Calculations on monoclinic ordered NI0.5Br0.5O3 (#5) with r2SCAN+D4 yield a formation energy per atom of -0.16 eV/atom. Calculations on monoclinic CdAs (#14) with r2SCAN+rVV10 yield a formation energy per atom of -0.11 eV/atom. With DFT (r2SCAN), we obtain for V3SiC (Cmcm) a formation energy per atom of -0.63 eV/atom. When Cs2Mo2O7 (phase not stated) is measured, the formation enthalpy is -2.169 eV/atom (298.15 K, solution calorimetry). Calculations on monoclinic cesium dimolybdate (#15) with r2SCAN+U yield a formation energy per atom of -2.12 eV/atom. With LAK, we obtain for Li5Mg2P3 (P-3m1) a formation energy per atom of -0.78 eV/atom. Calculations on cubic PbMgLi2 (#216) with DFT (r2SCAN) yield a formation energy per atom of -0.34 eV/atom. Calculations on YOs3Si2 (P6/mmm) with DFT (PBE) yield a formation energy per atom of -0.42 eV/atom. Calculations on monoclinic VCrAsO6 (#5) with DFT (r2SCAN) yield a formation energy per atom of -2.00 eV/atom. With DFT (r2SCAN), we obtain for tetragonal Tc2LaRbO6 (#123) a formation energy per atom of -2.29 eV/atom. Calculations on orthorhombic MgBa2As2 (#72) with DFT (PBE) yield a formation energy per atom of -1.06 eV/atom. Calculations on tetragonal lanthanum titanium oxynitride (#140) with r2SCAN+rVV10 yield a formation energy per atom of -3.04 eV/atom. Calculations on NdMg7 (Fm-3m) with DFT (PBE) yield a formation energy per atom of 0.04 eV/atom. Calculations on triclinic Fe2CuY4O12 (#2) with r2SCAN+U yield a formation energy per atom of -2.60 eV/atom. When MnSO4(H2O) (C2/c) is measured, the formation enthalpy is -329 kcal/mol (single crystal, 298 K, solution calorimetry). Calculations on monoclinic MnSO4·H2O (#5) with r2SCAN+U yield a formation energy per atom of -1.57 eV/atom. Calculations on tetragonal GaHg2CsS4 (#121) with r2SCAN+rVV10 yield a formation energy per atom of -0.64 eV/atom. In experiments on NiP2 (C2/c), the formation enthalpy is -129.3 kJ/mol (298 K, relative to white phosphorus). Calculations on cubic NiP2 (Pa-3) with DFT (r2SCAN) yield a formation energy per atom of -0.43 eV/atom.